a film of Ta3AlC2(0001) (P63/mmc) on PtSe2(0001) (P-3m1), lattice match 2 was studied in r2SCAN+rVV10, where its work of separation equals 2.37 J/m², its shortest distance across equals 2.54 Å and its contact potential equals 0.138 eV.
a RbH(110) (Fm-3m)/Bi2Te2S(0001) (R-3m) junction was studied in r2SCAN+rVV10 with HSE06 band edges, where its valence offset (film less substrate) equals 0.329 eV and its conduction offset (film less substrate) equals 4.00 eV.
F-43m ZnSe(100) on P21/c Ca3WO6(001), fit 3 was studied in r2SCAN+rVV10 with HSE06 band edges, where its valence offset (film less substrate) equals 2.15 eV and its conduction offset (film less substrate) equals -0.130 eV.
Within r2SCAN+rVV10, a film of Bi2Al4O9(010) (Pbam) on CuGaS2(101) (I-42d) is found to have a work of separation of 0.347 J/m², a shortest distance across of 1.87 Å and an interface dipole of -1.44 eV.